First-principles data

formula & space group & system & functional & result \\
\hline
MgNb$_{6}$O$_{16}$ & P1, triclinic & - & r²SCAN & modulus of rigidity 52 GPa; modulus of elasticity in tension 135 GPa \\
(201) PdTl$_{4}$I$_{6}$ surface & P4/mnc, no. 128 & - & r2SCAN+rVV10 & specific surface energy 0.2 J/m² \\
Bi$_{2}$S$_{5}$ & Ama2, orthorhombic & - & r2SCAN+rVV10 & heat of formation -0.2 eV atom⁻¹ \\
CsCl-type HfOs & - & - & r²SCAN & B$_{0}$ 236 GPa \\
V$_{3}$Mn$_{3}$Si$_{2}$ & R32, rhombohedral & - & r²SCAN & ρ 6.46 g/cm³; cohesive energy (E$_{coh}$) 4.54 eV atom⁻¹; DOS at E$_{F}$ 0.647 per eV per atom \\
Cu$_{2}$TiO$_{3}$ & Pmmn, orthorhombic & - & r2SCAN+U+rVV10 & static ε$_{r}$ 11 \\
K$_{5}$Se$_{3}$ & I4/m, tetragonal & - & r2SCAN+rVV10 & B$_{0}$ 22 GPa \\
Al$_{6}$As$_{4}$O$_{15}$ & C2/c, monoclinic & - & r²SCAN & heat of formation -2.5 eV atom⁻¹ \\
(120)-oriented molybdenum oxytetrafluoride surface & P4/n, tetragonal & - & r²SCAN & specific surface energy 0.1 J/m² \\
LuBeCrO4 & Pnma & - & r²SCAN & maximum on-site magnetic moment 2.41 Bohr magnetons; spontaneous magnetization 0.00 T; energy of the lowest non-ferromagnetic order relative to the ferromagnetic state -1 meV per magnetic atom \\
GaAsO4 & P21/c & temperature: 300 & r²SCAN & largest principal value of the r2SCAN BTE lattice thermal conductivity tensor at 300 K 29.60 W m⁻¹ K⁻¹; isotopically pure average lattice thermal conductivity at 300 K (r2SCAN, BTE) 23.15 W m⁻¹ K⁻¹; Γ$_{4ph}$/Γ$_{total}$ of heat-carrying phonons at 300 K (r2SCAN, BTE) 3.8 %; mean free path above which phonons carry half of the heat at 300 K (Boltzmann transport, r²SCAN) 47.9 nm; a-axis lattice thermal conductivity at 300 K (r2SCAN, phonon BTE) 29.52 W m⁻¹ K⁻¹; κ$_{ph}$(300 K) parallel to b from the Peierls–Boltzmann equation at the r²SCAN level 19.47 W m⁻¹ K⁻¹ \\
LiGaTi2O6 & P-31m & - & r²SCAN & calculated smallest direct gap 3.10 eV \\
ThPtAu & P-6m2 & - & r2SCAN+rVV10 & atomic volume 22 Å3/atom \\
NaC$_{6}$ & P6/mmm, hexagonal & - & r²SCAN & modulus of rigidity 93 GPa; modulus of elasticity in tension 226 GPa \\
(111)-oriented CaNb$_{4}$O$_{8}$ surface & Cm, monoclinic & - & r²SCAN & specific surface energy 0.7 J/m² \\
Ti7O8N3 & C2/m & - & r²SCAN & atomic volume 11 Å3/atom \\
RbSbTeO6 & Imma & - & r²SCAN & ρ 5.42 g/cm³; energy relative to competing phases -87 meV per atom; cohesive energy (E$_{coh}$) 4.03 eV atom⁻¹ \\
Cs2KTlF6 & Fm-3m & - & HSE & hole Fermi surface complexity factor (HSE06) 13.6; m$_{h}$* in the lightest direction (HSE06) 3.17 m_e; HSE06 hole effective mass along the heaviest direction 3.17 m_e; min[E$_{VB1}$(k) − E$_{VB2}$(k)] for the top two valence bands near the VBM (HSE06) 0.00 eV; assured valence-band Fermi surface complexity factor N$_{v}$*K* from HSE06 13.6; assured DOS mass m$_{d}$* for holes from HSE06 18.05 m_e \\
Y4AsTe3 & Pm-3m & - & r²SCAN & lowest plasma energy ħω_p over all polarisations 5.29 eV; ω$_{p}$,mid/ω$_{p}$,max (principal values) 1; solar absorptance of a flat surface 49 %; luminous transmittance in daylight (200 nm film) 2 %; localized surface plasmon resonance quality factor −ε$_{1}$/ε$_{2}$ at 555 nm 0.00; reflectivity at 555 nm 18 % \\
RbNaAl$_{2}$Bi$_{2}$Sb$_{6}$ & Pmn2$_{1}$, orthorhombic & temperature: 300 & Boltzmann equation in PET-MAD, on a structure that the potential relaxed and DFT didn't & wave-like tunneling fraction of κ$_{L}$ at 300 K from the Boltzmann transport equation with a machine learning potential 17.67 %; proportion of heat-carrying phonon scattering due to 4-phonon interactions at 300 K (Peierls-Boltzmann equation, machine-learning force field) 22.5 %; Λ at κ$_{cum}$/κ$_{L}$ = 0.5 (MLP-based phonon BTE, 300 K) 7.4 nm; 300 K lattice thermal conductivity (LTC) along a from the Peierls–Boltzmann equation using a machine-learned potential 1.01 W m⁻¹ K⁻¹; MLIP-BTE κ$_{l}$ ∥ b at 300 K 0.29 W m⁻¹ K⁻¹; κ$_{ph}$ ∥ c (300 K, BTE, ML potential) 0.31 W m⁻¹ K⁻¹ \\
WSBr & F-43m & - & HSE & calculated smallest direct gap 1.93 eV \\
diniobium carbide & P$\bar{3}$m1, trigonal & - & GGA-PBEsol & smallest principal value of the phonon-limited resistivity tensor at 300 K 33.64 μΩ cm; ρ$_{max}$/ρ$_{min}$ over crystal directions 1.06; phonon-limited electrical resistivity at 77 K from the Ziman formula 4.32 μΩ cm; relative temperature coefficient of the electron-phonon resistivity, d(ln ρ)/dT, at 300 K 0.401 % per K; Drude relaxation time at 300 K 13.4 fs; ħω_p (PBEsol) 3.23 eV \\
TaVO4 & I41md & - & r2SCAN+U+rVV10 & modulus of rigidity 105 GPa; modulus of elasticity in tension 274 GPa \\
tetraphosphorus triselenide & R3m, rhombohedral & - & rev-vdW-DF2 & ρ 3.33 g/cm³ \\